Hf2Se3Te (Pm), Cl substituting for Se (site 2 of 3), 1 in 12
functional: HSE06+D3(BJ)
remark: doubtful: it includes the strain energy of another functional's geometry
substitution energy E_sub: -0.2 eV

Sr2Pt4Ga3Si (C222), Zn substituting for Ga (4-fold site), 1 in 9
functional: MACE-MPA-0 (machine-learned potential)
remark: doubtful: it relaxed to a cell whose proportions differ from the given one's by over 8%
substitution energy E_sub: 0.3 eV

Ga7P3As4 (Imm2), Ge-for-Ga substitution (site 4 of 7), 1 in 14
functional: PBEsol
substitution energy E_sub: 1.4 eV

ZrNbMoN3 (P-3m1), In-for-Mo substitution, 1 in 8
functional: HSE06
substitution energy E_sub: 2.2 eV

WRh3 (P63/mmc), Nb-for-Rh substitution, 1 in 18
functional: r²SCAN
substitution energy E_sub: 0.5 eV

Fr2PdSe2 (Immm), Cl-for-Se substitution, 1 in 14
functional: r2SCAN+D3(BJ)-ATM
remark: doubtful: it includes the strain energy of another functional's geometry
substitution energy E_sub: -0.4 eV

Pb7S6Te (R-3m), As substituting for Te, 1 in 4
functional: PBEsol
substitution energy E_sub: 1.2 eV

Al6C3N2 (R-3m), Br-for-N substitution, 1 in 8
functional: r2SCAN+D4
substitution energy E_sub: 5.8 eV

InGa3Al2As6 (P1), Sn-for-In substitution, 1 in 4
functional: optB86b-vdW
remark: doubtful: it includes the strain energy of another functional's geometry
substitution energy E_sub: 0.6 eV

Pb3S2Se (C2/c), As-for-Se substitution, 1 in 6
functional: SevenNet-l3i5 (machine-learned potential)
substitution energy E_sub: 1.1 eV

Zr3CrAl2C2 (P3m1), Fe-for-Cr substitution, 1 in 4
functional: PBEsol
substitution energy E_sub: 0.1 eV

CdHgTe2 (Pm), Al-for-Hg substitution (site 1 of 3), 1 in 6
functional: HSE06
substitution energy E_sub: 0.3 eV